Calculations on CoRhIr6 (P4/mmm) with DFT-r2SCAN yield a density of states at the Fermi level of 0.78 per eV per atom.
With DFT-r2SCAN, we obtain for Ta₃Nb₄Ni₆ (R3̄m) a density of states at the Fermi level of 1.03 per eV per atom.